{"compound": "Mn2LaSi2", "space_group": "I4/mmm", "method": "DFT (r2SCAN)", "ρ_calc [g cm⁻³]": 5.48, "energy relative to competing phases [meV/atom]": -79, "cohesive energy [eV/atom]": 4.58, "D(E_F) [per eV per atom]": 0.58}